Calculated properties

ZrCo2 (space group Fd-3m) by DFT-LDA => DOS within ~0.2 eV of E$_{F}$ 1.225 states/eV per atom